When NaCu$_{3}$Mg$_{2}$Ru$_{2}$O$_{12}$ (space group Pn$\bar{3}$) is calculated with r2SCANh, the calculated band gap is 1.03 eV.
When a (100) slab of AlSi$_{5}$B$_{23}$ (space group Cm) is calculated with r2SCAN+rVV10 (remark: may be polar), the surface energy is 1.99 J/m².